Simulation summary

HISS gives Au5Pt [#65] (-3.6% (100) biaxial strain) an average DOS within approximately ±0.2 eV of the Fermi level of 0.206 states/eV per atom, an E_strain of 17.13 meV/atom and a mean in-plane stress (negative in compression) of -5.692 GPa.

r²SCAN predicts that Cd2Pb2SnS5 [R3m] has a formation enthalpy of -0.6 eV atom⁻¹.

HSE03 predicts that Al2NiMo [#225] ((001) biaxial strain, ε_∥ = +3%, ε_⊥ = 0) has an average DOS within approximately ±0.2 eV of the Fermi level of 0.745 states/eV per atom, a Fermi-surface average of v_F of 4.536 10⁵ m/s and a mean in-plane stress (negative in compression) of 9.909 GPa.

PBEsol+U predicts that AsCrF6 [#148] has a maximum local spin moment of 2.901 μ_B.

TM gives layered hexagonal MoMgN2 (under uniaxial strain of +2% in the [0001] direction, other dimensions fixed) a calculated E_g (direct) of 1.753 eV.

PET-OMat-S (machine-learned potential) predicts that Al3Ir2Rh [#123] has a formation enthalpy of -1.0 eV atom⁻¹.

r2SCAN+D3(BJ) predicts that InYNa2O4 [#10] has an electron band mass of 0.35 mₑ.

r2SCAN+D3(BJ) gives Sn3ZrTe8 [#166] a formation enthalpy of -0.3 eV atom⁻¹.

r²SCAN predicts that Co2YB2 [#139] has an average DOS within approximately ±0.2 eV of the Fermi level of 0.311 states/eV per atom, a directionally averaged bare plasma frequency of 4.336 eV, a basal-plane Drude plasma energy ħω_p of 3.911 eV, a Drude plasma frequency for light polarized along c of 5.080 eV, a (ρλ)_avg over directions of 14.37 10⁻¹⁶ Ω m² and an ab-plane ρ × λ of 18.30 10⁻¹⁶ Ω m².

TASK gives CaZrRhAl [F-43m] (remark: doubtful) a hole effective mass m_h* harmonically averaged over directions of 0.742 mₑ.

GGA-PBEsol gives NbPdS2 [R-3m] a bulk modulus of 124 GPa.

MACE-MPA-0+D3(BJ) (machine-learned potential) predicts that TiZr2S3H3Cl3 [#8] has a formation enthalpy of -1.3 eV atom⁻¹.

r²SCAN predicts that Zn3CdS3Te [#156] (+1.5% strain applied along the [1-100] axis) has a softest optical mode frequency at q = 0 (negative if unstable) of 39.30 cm⁻¹.

HISS gives Zr4GeSi [I422] a calculated bandgap energy of 0.0 eV.

AFQMC gives AgAlS2 [P3m1] a cohesive energy of 4.003 eV atom⁻¹.

r²SCAN gives IrPtZr2Si2 [#31] an average DOS within approximately ±0.4 eV of the Fermi level of 0.461 states/eV per atom, a Hill-averaged shear modulus G_H of 115.8 GPa, a VRH Young's modulus of 292.8 GPa, a Voigt-Reuss-Hill Poisson ratio ν_VRH of 0.264, a longitudinal sound velocity v_l (polycrystalline) of 5.812 km s⁻¹ and an aggregate shear-wave velocity V_S of 3.290 km s⁻¹.

HSE predicts that Ta2PbO6 [#12] has a formation enthalpy of -2.6 eV atom⁻¹.

HISS predicts that PdTa [#129] ((001) biaxial strain, ε_∥ = +3%, ε_⊥ = 0) has a calculated bandgap energy of 0.0 eV.

r2SCAN+D3(BJ)-ATM gives Y2LaO4I [#123] (remark: doubtful) a hole effective mass m_h* harmonically averaged over directions of 1.541 mₑ.

r²SCAN predicts that Hf2Ti2CN3 [Cmmm] has a volume per atom of 11 Å^3/atom.

GGA-PBEsol gives PtSrP [#187] an ab-plane ρ × λ of 10.76 10⁻¹⁶ Ω m² and a ρ × λ parallel to the c axis of 70.76 10⁻¹⁶ Ω m².

AM05 gives SrCd2Br6 [#189] a volume per atom of 28 Å^3/atom.

r2SCAN+D3(BJ)+SOC gives Zn2HgMg2Te5 [#160] a volume per atom of 31 Å^3/atom.

HSE predicts that ScGaBi2S6 [Pm] has a formation enthalpy of -0.8 eV atom⁻¹.

GGA-PBEsol gives InCdTlI2Br4 [#5] a longitudinal sound velocity v_l (polycrystalline) of 2.187 km s⁻¹, an aggregate shear-wave velocity V_S of 1.039 km s⁻¹ and an elastic Debye temperature θ_D of 105.7 K.

rMS-RPBEl gives W2Rh2CuAl3 [P4mm] a calculated bandgap energy of 0.0 eV.

r²SCAN gives RhAgCaH6 [#216] (remark: doubtful) a hole effective mass m_h* harmonically averaged over directions of 1.137 mₑ.

mBEEF gives Ruddlesden-Popper Ba2SnO4 [I4/mmm] (+1% uniaxial strain along [001], other dimensions held) a calculated E_g (direct) of 3.588 eV.

GGA-PBEsol gives SnSc2C [#166] a bulk modulus of 99 GPa.

PET-OMat-S (machine-learned potential) predicts that BiMgRb [#129] (-2.25% (110) biaxial strain) has a softest optical mode frequency at q = 0 (negative if unstable) of 48.50 cm⁻¹.

DD-RSH-CAM predicts that Cs2SeI4 [#139] ((001) biaxial strain, ε_∥ = +3%, ε_⊥ = 0) has a calculated E_g (direct) of 3.838 eV.

HSE gives KMgZnBO3Cl2 [R3] a formation enthalpy of -2.2 eV atom⁻¹.